Relaxed structures from a DFT study of SiHCl3 adsorbed on bare TiN(111), ending in Ti

They can include metastable forms and reference structures, such as a clean host or a free molecule. Learned potentials proposed many of the starting structures, and made any amorphous part.

A slab (Cl3HN36O12SiTi48, net moment 4.2 μB), relaxed in r2SCAN+rVV10 with the first 48 atoms held:
101
Lattice="10.3475 0 0 -5.1737 8.9612 0 0 0 29" pbc="T T F"
O 1.725 0 5
O 6.898 0 5
O -0.862 1.494 5
O 4.311 1.494 5
O 1.725 2.987 5
O 6.898 2.987 5
O -0.862 4.481 5
O 4.311 4.481 5
O -3.449 5.974 5
O 1.725 5.974 5
O -0.862 7.468 5
O 4.311 7.468 5
Ti 3.449 0 5.95
Ti 8.623 0 5.95
Ti 0.862 1.494 5.95
Ti 6.036 1.494 5.95
Ti -1.725 2.987 5.95
Ti 3.449 2.987 5.95
Ti 0.862 4.481 5.95
Ti 6.036 4.481 5.95
Ti -1.725 5.974 5.95
Ti 3.449 5.974 5.95
Ti -4.311 7.468 5.95
Ti 0.862 7.468 5.95
N 0 0 7.17
N 5.174 0 7.17
N 2.587 1.494 7.17
N 7.761 1.494 7.17
N 0 2.987 7.17
N 5.174 2.987 7.17
N -2.587 4.481 7.17
N 2.587 4.481 7.17
N 0 5.974 7.17
N 5.174 5.974 7.17
N -2.587 7.468 7.17
N 2.587 7.468 7.17
Ti 1.725 0 8.389
Ti 6.898 0 8.389
Ti -0.862 1.494 8.389
Ti 4.311 1.494 8.389
Ti 1.725 2.987 8.389
Ti 6.898 2.987 8.389
Ti -0.862 4.481 8.389
Ti 4.311 4.481 8.389
Ti -3.449 5.974 8.389
Ti 1.725 5.974 8.389
Ti -0.862 7.468 8.389
Ti 4.311 7.468 8.389
N 8.621 0.003 9.633
N 0.866 1.492 9.632
N 6.038 1.498 9.633
N -1.722 2.986 9.632
N 3.452 2.992 9.633
N 0.865 4.48 9.633
N 6.04 4.486 9.632
N -1.724 5.979 9.635
N 3.447 5.977 9.632
N -4.307 7.471 9.635
N 0.859 7.471 9.632
N -1.726 8.959 9.635
Ti 5.175 0.003 10.852
Ti 10.344 0 10.852
Ti 2.588 1.495 10.852
Ti 7.761 1.495 10.879
Ti 0.005 2.976 10.859
Ti 5.18 2.997 10.863
Ti 2.587 4.482 10.88
Ti 7.763 4.475 10.851
Ti 0.002 5.972 10.852
Ti 5.169 5.973 10.851
Ti -2.587 7.468 10.89
Ti 2.575 7.467 10.859
N 1.725 0.005 12.086
N -0.846 1.497 12.087
N 4.325 1.517 12.064
N 1.718 2.978 12.089
N 6.893 3 12.087
N -0.849 4.462 12.063
N 4.327 4.482 12.087
N -3.45 5.974 12.087
N 1.72 5.99 12.087
N -0.858 7.47 12.086
N 4.288 7.47 12.063
N 1.72 8.951 12.089
Ti 8.629 0.011 13.223
Ti 0.874 1.484 13.195
Ti 6.043 1.501 13.224
Ti -1.722 2.99 13.224
Ti 3.452 2.996 13.225
Ti 0.869 4.491 13.223
Ti 6.049 4.502 13.194
Ti -1.717 5.979 13.247
Ti 3.451 5.978 13.224
Ti -4.311 7.477 13.247
Ti 0.847 7.473 13.195
Ti 3.454 0.008 13.251
Cl 4.363 1.585 15.033
Cl -0.807 4.39 15.033
Cl 4.206 7.47 15.033
Si -2.585 7.471 15.097
H -2.586 7.469 16.59

A slab (Cl3HN36O12SiTi48, net moment 3.7 μB), relaxed in r2SCAN+rVV10 with the first 48 atoms held:
101
Lattice="10.3475 0 0 -5.1737 8.9612 0 0 0 29" pbc="T T F"
O 1.725 0 5
O 6.898 0 5
O -0.862 1.494 5
O 4.311 1.494 5
O 1.725 2.987 5
O 6.898 2.987 5
O -0.862 4.481 5
O 4.311 4.481 5
O -3.449 5.974 5
O 1.725 5.974 5
O -0.862 7.468 5
O 4.311 7.468 5
Ti 3.449 0 5.95
Ti 8.623 0 5.95
Ti 0.862 1.494 5.95
Ti 6.036 1.494 5.95
Ti -1.725 2.987 5.95
Ti 3.449 2.987 5.95
Ti 0.862 4.481 5.95
Ti 6.036 4.481 5.95
Ti -1.725 5.974 5.95
Ti 3.449 5.974 5.95
Ti -4.311 7.468 5.95
Ti 0.862 7.468 5.95
N 0 0 7.17
N 5.174 0 7.17
N 2.587 1.494 7.17
N 7.761 1.494 7.17
N 0 2.987 7.17
N 5.174 2.987 7.17
N -2.587 4.481 7.17
N 2.587 4.481 7.17
N 0 5.974 7.17
N 5.174 5.974 7.17
N -2.587 7.468 7.17
N 2.587 7.468 7.17
Ti 1.725 0 8.389
Ti 6.898 0 8.389
Ti -0.862 1.494 8.389
Ti 4.311 1.494 8.389
Ti 1.725 2.987 8.389
Ti 6.898 2.987 8.389
Ti -0.862 4.481 8.389
Ti 4.311 4.481 8.389
Ti -3.449 5.974 8.389
Ti 1.725 5.974 8.389
Ti -0.862 7.468 8.389
Ti 4.311 7.468 8.389
N 3.45 0.003 9.626
N 0.865 1.496 9.633
N 6.045 1.497 9.631
N -1.722 2.988 9.636
N 3.45 2.99 9.627
N 0.855 4.483 9.629
N 6.038 4.485 9.632
N -1.73 5.982 9.631
N 3.452 5.975 9.62
N -4.308 7.473 9.636
N 0.863 7.473 9.626
N 3.458 8.96 9.63
Ti 2.573 4.479 10.846
Ti 2.583 7.47 10.85
Ti 5.177 0.005 10.866
Ti 2.592 1.498 10.864
Ti 7.781 1.485 10.869
Ti 0 2.979 10.874
Ti 5.177 2.984 10.852
Ti -2.587 4.482 10.855
Ti -0.001 5.987 10.86
Ti 5.185 5.981 10.868
Ti -2.597 7.477 10.878
Ti -5.167 8.957 10.869
N 1.732 0.01 12.106
N 6.898 0.005 12.071
N -0.859 1.493 12.13
N 4.312 1.511 12.083
N 1.736 3.005 12.072
N 6.913 2.972 12.061
N -0.864 4.497 12.069
N 4.324 4.473 12.06
N -3.439 5.967 12.099
N 1.681 5.985 12.066
N -0.86 7.473 12.085
N 4.324 7.468 12.095
Ti 3.421 5.948 13.138
Ti 3.482 0.021 13.202
Ti 0.905 1.498 13.186
Ti 6.046 1.505 13.215
Ti 3.437 3.014 13.209
Ti 0.859 4.489 13.215
Ti 6.045 4.49 13.227
Ti -1.724 5.998 13.228
Ti 0.876 7.506 13.2
Ti 3.447 8.927 13.204
Ti -1.74 3.03 13.271
Ti 6.026 7.445 13.264
Cl -0.025 0.237 15.025
Cl 6.845 2.865 15.037
Cl -0.756 4.593 15.045
Si 4.893 5.805 15.069
H 4.988 5.869 16.556

A slab (Cl3HN36O12SiTi48, net moment 3.8 μB), relaxed in r2SCAN+rVV10 with the first 48 atoms held:
101
Lattice="10.3475 0 0 -5.1737 8.9612 0 0 0 29" pbc="T T F"
O 1.725 0 5
O 6.898 0 5
O -0.862 1.494 5
O 4.311 1.494 5
O 1.725 2.987 5
O 6.898 2.987 5
O -0.862 4.481 5
O 4.311 4.481 5
O -3.449 5.974 5
O 1.725 5.974 5
O -0.862 7.468 5
O 4.311 7.468 5
Ti 3.449 0 5.95
Ti 8.623 0 5.95
Ti 0.862 1.494 5.95
Ti 6.036 1.494 5.95
Ti -1.725 2.987 5.95
Ti 3.449 2.987 5.95
Ti 0.862 4.481 5.95
Ti 6.036 4.481 5.95
Ti -1.725 5.974 5.95
Ti 3.449 5.974 5.95
Ti -4.311 7.468 5.95
Ti 0.862 7.468 5.95
N 0 0 7.17
N 5.174 0 7.17
N 2.587 1.494 7.17
N 7.761 1.494 7.17
N 0 2.987 7.17
N 5.174 2.987 7.17
N -2.587 4.481 7.17
N 2.587 4.481 7.17
N 0 5.974 7.17
N 5.174 5.974 7.17
N -2.587 7.468 7.17
N 2.587 7.468 7.17
Ti 1.725 0 8.389
Ti 6.898 0 8.389
Ti -0.862 1.494 8.389
Ti 4.311 1.494 8.389
Ti 1.725 2.987 8.389
Ti 6.898 2.987 8.389
Ti -0.862 4.481 8.389
Ti 4.311 4.481 8.389
Ti -3.449 5.974 8.389
Ti 1.725 5.974 8.389
Ti -0.862 7.468 8.389
Ti 4.311 7.468 8.389
N 3.451 0 9.629
N 8.63 0.008 9.631
N 0.864 1.494 9.635
N 6.038 1.496 9.629
N -1.72 2.99 9.625
N 3.444 2.984 9.629
N 0.863 4.48 9.63
N 6.03 4.482 9.625
N -1.722 5.975 9.627
N 3.449 5.978 9.63
N -4.31 7.469 9.63
N 0.868 7.47 9.632
Ti 7.757 4.472 10.838
Ti 2.578 1.484 10.87
Ti 7.763 1.498 10.859
Ti 0.005 2.981 10.873
Ti 5.162 2.987 10.866
Ti 2.592 4.476 10.854
Ti -0.004 5.98 10.86
Ti 5.171 5.974 10.871
Ti -2.582 7.459 10.863
Ti 2.6 7.485 10.864
Ti -5.165 8.96 10.864
Ti 0.006 8.957 10.873
N 6.894 0.005 12.084
N -0.858 1.499 12.091
N 4.308 1.495 12.087
N 1.736 2.992 12.091
N 6.87 2.988 12.078
N -0.849 4.496 12.073
N 4.292 4.466 12.074
N -3.432 5.958 12.069
N 1.742 6.004 12.053
N -0.855 7.465 12.081
N 4.31 7.48 12.115
N -3.44 8.949 12.107
Ti 8.621 0.051 13.203
Ti 6.039 1.49 13.207
Ti 3.453 2.979 13.214
Ti -1.732 3.058 13.204
Ti 0.897 4.495 13.236
Ti 6.042 4.493 13.184
Ti -1.738 5.967 13.212
Ti 3.454 5.951 13.213
Ti -4.293 7.464 13.197
Ti 0.87 7.469 13.233
Ti -1.694 8.942 13.203
Ti 0.828 1.52 13.255
H 7.689 4.491 14.176
Cl 1.817 6.068 15.032
Cl 5.164 8.745 15.02
Si -0.054 3.11 15.059
Cl -0.09 3.043 17.113

A slab (Cl3HN36O12SiTi48, net moment 5.2 μB), relaxed in r2SCAN+rVV10 with the first 48 atoms held:
101
Lattice="10.3475 0 0 -5.1737 8.9612 0 0 0 29" pbc="T T F"
O 1.725 0 5
O 6.898 0 5
O -0.862 1.494 5
O 4.311 1.494 5
O 1.725 2.987 5
O 6.898 2.987 5
O -0.862 4.481 5
O 4.311 4.481 5
O -3.449 5.974 5
O 1.725 5.974 5
O -0.862 7.468 5
O 4.311 7.468 5
Ti 3.449 0 5.95
Ti 8.623 0 5.95
Ti 0.862 1.494 5.95
Ti 6.036 1.494 5.95
Ti -1.725 2.987 5.95
Ti 3.449 2.987 5.95
Ti 0.862 4.481 5.95
Ti 6.036 4.481 5.95
Ti -1.725 5.974 5.95
Ti 3.449 5.974 5.95
Ti -4.311 7.468 5.95
Ti 0.862 7.468 5.95
N 0 0 7.17
N 5.174 0 7.17
N 2.587 1.494 7.17
N 7.761 1.494 7.17
N 0 2.987 7.17
N 5.174 2.987 7.17
N -2.587 4.481 7.17
N 2.587 4.481 7.17
N 0 5.974 7.17
N 5.174 5.974 7.17
N -2.587 7.468 7.17
N 2.587 7.468 7.17
Ti 1.725 0 8.389
Ti 6.898 0 8.389
Ti -0.862 1.494 8.389
Ti 4.311 1.494 8.389
Ti 1.725 2.987 8.389
Ti 6.898 2.987 8.389
Ti -0.862 4.481 8.389
Ti 4.311 4.481 8.389
Ti -3.449 5.974 8.389
Ti 1.725 5.974 8.389
Ti -0.862 7.468 8.389
Ti 4.311 7.468 8.389
N 3.45 0.002 9.627
N 8.624 0.002 9.633
N 0.869 1.493 9.631
N 6.04 1.499 9.629
N -1.719 2.988 9.633
N 3.452 2.993 9.629
N 0.864 4.483 9.633
N 6.037 4.482 9.633
N -1.724 5.976 9.631
N 3.448 5.979 9.633
N -4.31 7.469 9.631
N 0.858 7.473 9.631
Ti 5.173 0.008 10.865
Ti 10.345 0.002 10.858
Ti 2.594 1.497 10.865
Ti 7.765 1.495 10.879
Ti 0.008 2.979 10.864
Ti 5.174 2.988 10.865
Ti -2.588 4.482 10.861
Ti 2.586 4.485 10.879
Ti 0.003 5.973 10.859
Ti 5.175 5.974 10.861
Ti -2.585 7.471 10.869
Ti 2.576 7.47 10.864
N 1.723 0.002 12.069
N -0.841 1.499 12.091
N 4.322 1.512 12.091
N 1.722 2.988 12.088
N 6.899 2.993 12.088
N -0.849 4.468 12.064
N 4.316 4.484 12.088
N 1.719 5.995 12.091
N 6.896 5.97 12.088
N -0.86 7.467 12.069
N 4.294 7.473 12.064
N 1.727 8.959 12.088
Ti 3.452 0.004 13.222
Ti 8.641 0.016 13.23
Ti 0.892 1.486 13.203
Ti 6.049 1.503 13.209
Ti -1.709 2.994 13.233
Ti 3.451 3.003 13.209
Ti 0.867 4.504 13.23
Ti 6.035 4.479 13.204
Ti -1.732 5.987 13.231
Ti 3.447 5.991 13.233
Ti -4.296 7.468 13.23
Ti 0.842 7.489 13.203
Cl -0.825 4.418 15.036
Cl 4.241 7.469 15.035
H 3.517 0.115 15.07
Si -2.482 7.652 15.092
Cl -2.608 7.436 17.13

A slab (Cl3HN36O12SiTi48, net moment 6.1 μB), relaxed in rev-vdW-DF2 with the first 48 atoms held:
101
Lattice="10.362 0 0 -5.181 8.9737 0 0 0 29.0406" pbc="T T F"
O 1.727 0 5.007
O 6.908 0 5.007
O -0.863 1.496 5.007
O 4.317 1.496 5.007
O 1.727 2.991 5.007
O 6.908 2.991 5.007
O -0.863 4.487 5.007
O 4.317 4.487 5.007
O -3.454 5.982 5.007
O 1.727 5.982 5.007
O -0.863 7.479 5.007
O 4.317 7.479 5.007
Ti 3.454 0 5.958
Ti 8.635 0 5.958
Ti 0.863 1.496 5.958
Ti 6.045 1.496 5.958
Ti -1.727 2.991 5.958
Ti 3.454 2.991 5.958
Ti 0.863 4.487 5.958
Ti 6.045 4.487 5.958
Ti -1.727 5.982 5.958
Ti 3.454 5.982 5.958
Ti -4.317 7.479 5.958
Ti 0.863 7.479 5.958
N 0 0 7.18
N 5.181 0 7.18
N 2.591 1.496 7.18
N 7.772 1.496 7.18
N 0 2.991 7.18
N 5.181 2.991 7.18
N -2.591 4.487 7.18
N 2.591 4.487 7.18
N 0 5.982 7.18
N 5.181 5.982 7.18
N -2.591 7.479 7.18
N 2.591 7.479 7.18
Ti 1.727 0 8.401
Ti 6.908 0 8.401
Ti -0.863 1.496 8.401
Ti 4.317 1.496 8.401
Ti 1.727 2.991 8.401
Ti 6.908 2.991 8.401
Ti -0.863 4.487 8.401
Ti 4.317 4.487 8.401
Ti -3.454 5.982 8.401
Ti 1.727 5.982 8.401
Ti -0.863 7.479 8.401
Ti 4.317 7.479 8.401
N 3.456 0.001 9.642
N 8.637 0.001 9.637
N 0.867 1.5 9.637
N 6.043 1.493 9.64
N -1.728 2.994 9.638
N 3.454 2.993 9.637
N 0.862 4.495 9.639
N 6.047 4.488 9.638
N -1.725 5.987 9.642
N 3.456 5.987 9.637
N -4.31 7.481 9.639
N 0.863 7.48 9.642
Ti 0.004 0.002 10.873
Ti 2.593 1.493 10.884
Ti 7.772 1.493 10.873
Ti -0.003 2.994 10.872
Ti 5.179 2.99 10.873
Ti -2.587 4.492 10.883
Ti 2.59 4.491 10.873
Ti -0.002 5.99 10.893
Ti 5.185 5.982 10.872
Ti -2.583 7.48 10.893
Ti 2.587 7.479 10.884
Ti -0.003 8.97 10.893
N 1.732 0.004 12.117
N 6.908 0 12.116
N -0.862 1.499 12.096
N 4.317 1.496 12.116
N 1.729 2.995 12.097
N 6.909 2.993 12.096
N -0.863 4.493 12.117
N 4.319 4.49 12.096
N -3.449 5.986 12.117
N 1.728 5.989 12.117
N -0.862 7.481 12.139
N 4.32 7.482 12.097
Ti 8.651 0.012 13.209
Ti 0.857 1.514 13.208
Ti 6.057 1.517 13.204
Ti 3.456 3.012 13.209
Ti 8.636 2.985 13.209
Ti 0.878 4.478 13.203
Ti 6.038 4.484 13.209
Ti 3.473 5.986 13.208
Ti 6.029 7.486 13.203
Ti 3.451 0.018 13.252
Ti -1.731 5.976 13.251
Ti 0.88 7.484 13.252
Cl 3.344 0.193 15.812
Cl -1.837 5.792 15.807
Cl 1.085 7.479 15.812
Si -0.863 7.479 16.631
H -0.862 7.481 18.13

A slab (Cl3HN36O12SiTi48), relaxed in vdW-DF2 with the first 48 atoms held:
101
Lattice="10.6041 0 0 -5.3021 9.1834 0 0 0 29.7192" pbc="T T F"
O 1.768 0 5.124
O 7.069 0 5.124
O -0.883 1.531 5.124
O 4.418 1.531 5.124
O 1.768 3.061 5.124
O 7.069 3.061 5.124
O -0.883 4.592 5.124
O 4.418 4.592 5.124
O -3.535 6.122 5.124
O 1.768 6.122 5.124
O -0.883 7.653 5.124
O 4.418 7.653 5.124
Ti 3.534 0 6.098
Ti 8.837 0 6.098
Ti 0.883 1.531 6.098
Ti 6.186 1.531 6.098
Ti -1.768 3.061 6.098
Ti 3.534 3.061 6.098
Ti 0.883 4.592 6.098
Ti 6.186 4.592 6.098
Ti -1.768 6.122 6.098
Ti 3.534 6.122 6.098
Ti -4.418 7.653 6.098
Ti 0.883 7.653 6.098
N 0 0 7.348
N 5.302 0 7.348
N 2.651 1.531 7.348
N 7.953 1.531 7.348
N 0 3.061 7.348
N 5.302 3.061 7.348
N -2.651 4.592 7.348
N 2.651 4.592 7.348
N 0 6.122 7.348
N 5.302 6.122 7.348
N -2.651 7.653 7.348
N 2.651 7.653 7.348
Ti 1.768 0 8.597
Ti 7.069 0 8.597
Ti -0.883 1.531 8.597
Ti 4.418 1.531 8.597
Ti 1.768 3.061 8.597
Ti 7.069 3.061 8.597
Ti -0.883 4.592 8.597
Ti 4.418 4.592 8.597
Ti -3.535 6.122 8.597
Ti 1.768 6.122 8.597
Ti -0.883 7.653 8.597
Ti 4.418 7.653 8.597
N 3.534 0.001 9.87
N 8.832 0.002 9.864
N 0.885 1.53 9.858
N 6.188 1.535 9.871
N -1.768 3.065 9.86
N 3.539 3.058 9.864
N 0.888 4.593 9.856
N 6.189 4.593 9.86
N -1.765 6.127 9.866
N 3.534 6.123 9.859
N -4.419 7.658 9.856
N 0.885 7.653 9.87
Ti 5.303 0.001 11.123
Ti 2.645 1.523 11.137
Ti 7.948 1.541 11.135
Ti 0.002 3.063 11.118
Ti 5.313 3.062 11.135
Ti -2.647 4.599 11.13
Ti 2.649 4.585 11.123
Ti 0.01 6.118 11.136
Ti 5.303 6.125 11.118
Ti 2.647 7.644 11.137
Ti -2.66 7.659 11.136
Ti 5.297 9.178 11.123
N 1.768 0.002 12.415
N 7.079 0.014 12.366
N -0.876 1.524 12.363
N 4.426 1.546 12.366
N 1.767 3.056 12.389
N 7.068 3.059 12.42
N -0.862 4.577 12.401
N 4.408 4.595 12.363
N 1.768 6.124 12.415
N 7.046 6.134 12.401
N 4.414 7.65 12.389
N -0.877 7.664 12.358
Ti 8.853 0.018 13.539
Ti 0.85 1.542 13.491
Ti -1.736 3.059 13.502
Ti 3.542 3.084 13.539
Ti 0.923 4.587 13.51
Ti 6.168 4.619 13.502
Ti -1.778 6.104 13.516
Ti 3.561 6.099 13.491
Ti 6.162 7.684 13.51
Ti 3.568 0.003 13.573
Ti 6.171 1.504 13.595
Ti 0.87 7.684 13.573
Cl 4.291 1.747 15.444
Cl 7.825 4.37 15.358
Si -1.016 7.424 15.438
Cl 2.018 9.182 15.444
H -0.928 7.578 16.919

A slab (Cl3HN36O12SiTi48), relaxed in rev-vdW-DF2 with the first 48 atoms held:
101
Lattice="10.362 0 0 -5.181 8.9737 0 0 0 29.0406" pbc="T T F"
O 1.727 0 5.007
O 6.908 0 5.007
O -0.863 1.496 5.007
O 4.317 1.496 5.007
O 1.727 2.991 5.007
O 6.908 2.991 5.007
O -0.863 4.487 5.007
O 4.317 4.487 5.007
O -3.454 5.982 5.007
O 1.727 5.982 5.007
O -0.863 7.479 5.007
O 4.317 7.479 5.007
Ti 3.454 0 5.958
Ti 8.635 0 5.958
Ti 0.863 1.496 5.958
Ti 6.045 1.496 5.958
Ti -1.727 2.991 5.958
Ti 3.454 2.991 5.958
Ti 0.863 4.487 5.958
Ti 6.045 4.487 5.958
Ti -1.727 5.982 5.958
Ti 3.454 5.982 5.958
Ti -4.317 7.479 5.958
Ti 0.863 7.479 5.958
N 0 0 7.18
N 5.181 0 7.18
N 2.591 1.496 7.18
N 7.772 1.496 7.18
N 0 2.991 7.18
N 5.181 2.991 7.18
N -2.591 4.487 7.18
N 2.591 4.487 7.18
N 0 5.982 7.18
N 5.181 5.982 7.18
N -2.591 7.479 7.18
N 2.591 7.479 7.18
Ti 1.727 0 8.401
Ti 6.908 0 8.401
Ti -0.863 1.496 8.401
Ti 4.317 1.496 8.401
Ti 1.727 2.991 8.401
Ti 6.908 2.991 8.401
Ti -0.863 4.487 8.401
Ti 4.317 4.487 8.401
Ti -3.454 5.982 8.401
Ti 1.727 5.982 8.401
Ti -0.863 7.479 8.401
Ti 4.317 7.479 8.401
N 3.452 0.007 9.642
N 8.641 0.009 9.645
N 0.864 1.499 9.642
N 6.053 1.497 9.639
N -1.72 2.992 9.647
N 3.461 2.988 9.641
N 0.865 4.49 9.639
N 6.052 4.483 9.641
N -1.736 5.987 9.641
N 3.45 5.986 9.636
N 0.861 7.481 9.633
N 6.038 7.484 9.639
Ti -0.006 0.008 10.895
Ti 5.174 0.005 10.868
Ti 2.584 1.497 10.874
Ti 7.78 1.493 10.878
Ti 0.012 2.999 10.885
Ti 5.189 2.986 10.888
Ti -2.58 4.478 10.884
Ti 2.598 4.469 10.87
Ti -0.022 5.986 10.863
Ti 5.178 5.975 10.854
Ti -2.595 7.495 10.88
Ti 2.592 7.496 10.87
N 6.92 0.007 12.114
N 4.31 1.505 12.116
N 9.492 1.496 12.12
N 1.732 3.006 12.139
N 6.926 2.992 12.138
N -0.851 4.508 12.115
N 4.345 4.481 12.088
N -3.455 5.987 12.079
N 1.725 5.992 12.066
N -0.903 7.472 12.087
N 4.321 7.476 12.106
N -3.456 8.972 12.137
Ti 3.477 0.02 13.201
Ti 0.88 1.508 13.208
Ti 6.071 1.481 13.224
Ti -1.671 2.978 13.205
Ti 3.477 3.01 13.214
Ti 0.868 4.549 13.233
Ti 6.038 4.505 13.227
Ti -1.741 5.998 13.23
Ti 3.45 5.975 13.154
Ti 0.829 7.479 13.164
Ti 6.023 7.454 13.242
Ti 3.439 8.947 13.283
Cl 2.588 1.492 15.019
Cl 7.753 1.669 15.043
Cl 6.906 5.972 15.052
Si 2.44 7.034 15.091
H 2.276 7.277 16.563

A slab (Cl3HN36O12SiTi48), relaxed in vdW-DF2 with the first 48 atoms held:
101
Lattice="10.6041 0 0 -5.3021 9.1834 0 0 0 29.7192" pbc="T T F"
O 1.768 0 5.124
O 7.069 0 5.124
O -0.883 1.531 5.124
O 4.418 1.531 5.124
O 1.768 3.061 5.124
O 7.069 3.061 5.124
O -0.883 4.592 5.124
O 4.418 4.592 5.124
O -3.535 6.122 5.124
O 1.768 6.122 5.124
O -0.883 7.653 5.124
O 4.418 7.653 5.124
Ti 3.534 0 6.098
Ti 8.837 0 6.098
Ti 0.883 1.531 6.098
Ti 6.186 1.531 6.098
Ti -1.768 3.061 6.098
Ti 3.534 3.061 6.098
Ti 0.883 4.592 6.098
Ti 6.186 4.592 6.098
Ti -1.768 6.122 6.098
Ti 3.534 6.122 6.098
Ti -4.418 7.653 6.098
Ti 0.883 7.653 6.098
N 0 0 7.348
N 5.302 0 7.348
N 2.651 1.531 7.348
N 7.953 1.531 7.348
N 0 3.061 7.348
N 5.302 3.061 7.348
N -2.651 4.592 7.348
N 2.651 4.592 7.348
N 0 6.122 7.348
N 5.302 6.122 7.348
N -2.651 7.653 7.348
N 2.651 7.653 7.348
Ti 1.768 0 8.597
Ti 7.069 0 8.597
Ti -0.883 1.531 8.597
Ti 4.418 1.531 8.597
Ti 1.768 3.061 8.597
Ti 7.069 3.061 8.597
Ti -0.883 4.592 8.597
Ti 4.418 4.592 8.597
Ti -3.535 6.122 8.597
Ti 1.768 6.122 8.597
Ti -0.883 7.653 8.597
Ti 4.418 7.653 8.597
N 3.532 0.006 9.865
N 8.842 0.008 9.87
N 0.886 1.532 9.866
N 6.196 1.531 9.862
N -1.762 3.061 9.871
N 3.54 3.058 9.864
N 0.884 4.595 9.859
N 6.192 4.589 9.863
N -1.775 6.126 9.863
N 3.531 6.126 9.859
N 0.881 7.656 9.855
N 6.178 7.657 9.862
Ti 5.297 0.005 11.113
Ti 10.595 0.008 11.149
Ti 2.647 1.531 11.13
Ti 7.964 1.528 11.139
Ti 0.015 3.068 11.131
Ti 5.31 3.055 11.137
Ti -2.644 4.583 11.133
Ti 2.655 4.571 11.117
Ti -0.024 6.127 11.119
Ti 5.297 6.116 11.11
Ti -2.659 7.668 11.132
Ti 2.65 7.673 11.126
N 1.762 6.135 12.344
N 7.084 0.008 12.411
N 4.405 1.541 12.401
N 9.709 1.532 12.406
N 1.773 3.072 12.428
N 7.088 3.063 12.425
N -0.87 4.615 12.389
N 4.448 4.586 12.363
N -3.534 6.125 12.356
N -0.923 7.642 12.358
N 4.421 7.644 12.389
N -3.536 9.181 12.427
Ti 3.578 0.002 13.501
Ti 0.882 1.539 13.512
Ti 6.195 1.523 13.524
Ti -1.694 3.064 13.51
Ti 3.568 3.099 13.518
Ti 6.174 4.608 13.537
Ti 0.884 4.657 13.539
Ti -1.774 6.138 13.545
Ti 3.522 6.104 13.468
Ti 0.842 7.655 13.487
Ti 6.161 7.63 13.552
Ti 3.539 9.135 13.597
Cl 2.651 1.518 15.357
Cl 7.925 1.712 15.384
Cl 7.064 6.111 15.415
Si 2.497 7.137 15.426
H 2.309 7.396 16.883
